With r2SCAN, we obtain for trigonal FrPdAtO$_6$ (P312) a mean atomic volume of 19.0 Å³/atom. With r2SCAN, we obtain for rhombohedral PmSc(BO$_3$)$_2$ (R-3) a ΔH$_f$ of -3.28 eV atom⁻¹. Calculations on rhombohedral CaV(CO$_3$)$_2$ (R-3) with r2SCAN+U yield a mean Bader effective charge Q$_B$ of Ca of 1.67 e, a mean Bader effective charge Q$_B$ of V of 1.60 e, a mean Bader effective charge Q$_B$ of C of 2.37 e and a mean Bader effective charge Q$_B$ of O of -1.34 e. Calculations on orthorhombic MgFe$_2$B$_4$ (Immm) with r2SCAN yield a reflectance (λ = 450 nm) of 47 %, a reflectance (λ = 550 nm) of 52 %, a reflectance (λ = 633 nm) of 56 % and a reflectance (λ = 650 nm) of 56 %.